crystal; symmetry; system; lab value; functional; remark; result
perovskite BiInO3; Pna21, orthorhombic; +1.5% biaxial strain in the (100) plane; -; DFT-HSE06; -; "calculated smallest direct gap 4.305 eV; median energy of optical transitions 7.316 eV"
CI4; I-42m; +1.6% uniaxial strain along [110]; -; B3LYP; -; calculated bandgap 2.35 eV
CrB-type NbB; -; +2.25% biaxial strain in the (001) plane, other dimensions held; -; PET-MAD-S 1.6 (machine-learned potential); -; "total energy per atom referenced to zero strain 21.27 meV atom⁻¹; direction-averaged in-plane stress σip (positive for tension) 12.79 GPa"
NiPt3; Pm-3m; on the lattice of NiCd3; -; DFT-PBEsol; -; "⟨dNN⟩ 2.896 Å; Pt-site bond length averaged over the 12 nearest neighbours 2.896 Å"
TiZr3S4Se4; P3m1, trigonal; +1% uniaxial strain along [1-100], other dimensions held; -; HSE06+D3; -; calculated bandgap 0.95 eV
FePd4Ni4; I4/mmm, tetragonal; -; -; PET-OMat-S (machine-learned potential); -; bulk modulus 137 GPa
K5PtCuO2; P4/mmm, tetragonal; -; -; DFT-PBEsol; -; bulk modulus 23 GPa
Cu3AgCd2Si2Te8; C2, monoclinic; -; -; DFT-HSE06; -; "lattice parameter a 8.778 Å; cell parameter along the b axis 12.05 Å; lattice constant c 8.778 Å; crystal density 5.723 g cm⁻³; ⟨dNN⟩ 2.600 Å; lattice angle β of the conventional cell 90.03 °"
ZrMn2Zn3; P4/mmm, tetragonal; -1% biaxial strain in the (001) plane; -; DFT-r2SCAN; -; "density of states within about 0.4 eV of the Fermi energy 0.495 states/eV per atom; largest atomic spin magnetic moment 3.889 Bohr magnetons; total energy per atom referenced to zero strain 0.871 meV atom⁻¹; direction-averaged in-plane stress σip (positive for tension) -0.949 GPa"
Pb2HgO2Cl2; C2/m, monoclinic; -1.2% biaxial strain in the (010) plane; -; DSH; -; "calculated smallest direct gap 3.748 eV; median energy of optical transitions 8.049 eV"
BaTiAs2O8; P-3; +4.5% biaxial strain in the (0001) plane; -; ωB97X; -; calculated bandgap 9.33 eV
Pt7Co; Fm-3m, cubic; -; -; DFT-HSE06; doubtful; "Voigt–Reuss–Hill shear modulus 100.1 GPa; polycrystalline Young's modulus (Hill) 265.7 GPa; elastic stiffness coefficient c11 349.5 GPa; elastic stiffness coefficient c12 208.6 GPa; elastic stiffness coefficient c44 126.7 GPa; Hill-averaged Poisson ratio 0.327"
Ag4AlGa3S8; C2; -; -; PBEsol+D3; -; calculated bandgap 1.16 eV
CoNi5; C2/m, monoclinic; -; -; MEAM (force field); -; cell volume per atom 11.0 Å³ per atom
In2CoNiSn2; R3m, rhombohedral; -0.8% biaxial strain in the (11-20) plane; -; DFT-PBEsol; -; "density of states within about 0.2 eV of the Fermi energy 0.562 states/eV per atom; total energy per atom referenced to zero strain 1.320 meV atom⁻¹; direction-averaged in-plane stress σip (positive for tension) -1.384 GPa"
RbLiZnTe2; I-4m2, tetragonal; -; -; DFT-PBEsol; -; "Voigt–Reuss–Hill shear modulus 13.40 GPa; polycrystalline Young's modulus (Hill) 33.70 GPa; elastic stiffness coefficient c11 54.02 GPa; elastic stiffness coefficient c12 7.57 GPa; elastic stiffness coefficient c13 12.84 GPa"
La2CrCu3P4; P-4m2, tetragonal; -; -; r2SCAN+SOC; -; net spin moment 0.46 μ_B/atom
In4P2BiSb; Pmm2, orthorhombic; -1% uniaxial strain along [100]; -; DFT-r2SCAN; -; "distance from bismuth to the furthest atom in its first coordination sphere 2.855 Å; strain averaged over the two transverse directions 0.266 %"
MgTi4Co5; P4/mmm, tetragonal; -; -; DFT (LDA); -; formation energy from the elements -0.41 eV per atom
Ti2PtAl3; Cmmm, orthorhombic; -; -; DFT (LDA); -; calculated bandgap 0.00 eV
Zr6Co4Si3Ge3; Amm2, orthorhombic; -; -; DFT (LDA); -; density of states within about 0.4 eV of the Fermi energy 0.800 states/eV per atom
Li8Cu; I4/mmm, tetragonal; -1% biaxial strain in the (100) plane; -; DFT-r2SCAN; -; density of states within about 0.2 eV of the Fermi energy 0.423 states/eV per atom
Ca2ZrO4; I4/mmm, tetragonal; -; -; LAK; -; directionally averaged hole effective mass (harmonic mean) 1.438 m₀
Sb2S3; R-3c, rhombohedral; -; Sb2S3 (Pnma): smallest direct gap 1.72 eV (single crystal, optical absorption); DFT-HSE06; doubtful: it relaxed to a cell whose proportions differ from the given one's by over 8%; calculated smallest direct gap 1.937 eV
SrCaW2O8; I-4, tetragonal; -; -; DFT-HSE06; -; cell volume per atom 14.1 Å³ per atom
AgGaO2; Pna21, orthorhombic; -0.5% biaxial strain in the (100) plane; -; DFT-PBEsol; -; "median energy of optical transitions 3.861 eV; total energy per atom referenced to zero strain 0.365 meV atom⁻¹; direction-averaged in-plane stress σip (positive for tension) -0.745 GPa"
CrS; P63/mmc; -1.2% biaxial strain in the (0001) plane; -; DFT-PBEsol; -; out-of-plane strain normal to (0001) 0.903 %
CoNiCuAl2; P3m1, trigonal; at 6 GPa; -; DFT (LDA); -; density of states within about 0.2 eV of the Fermi energy 0.539 states/eV per atom
Nb5CoZn4; P4/mmm, tetragonal; -; -; PET-OMat-S (machine-learned potential); -; cell volume per atom 15.9 Å³ per atom
C12H30I4N2; C2/m; at 6 GPa; -; DFT-PBEsol; -; CBM effective mass 1.00 m₀
Mn6IrCo; P4/mmm, tetragonal; -; -; OFR2; doubtful: it includes the strain energy of another functional's geometry; formation energy from the elements 0.03 eV per atom
Ta2Te3; C2/m, monoclinic; +1% biaxial strain in the (001) plane; -; rev-vdW-DF2; -; "density of states within about 0.2 eV of the Fermi energy 0.445 states/eV per atom; total energy per atom referenced to zero strain 1.214 meV atom⁻¹; direction-averaged in-plane stress σip (positive for tension) 0.800 GPa"